DFT results

Compound, Space group, Case, Theory, Density of electronic states g(E) within roughly 0.2 eV on either side of the Fermi level [states/eV per atom]
Ta9Cu, Cmmm, at 4.5 GPa, BLYP, 1.185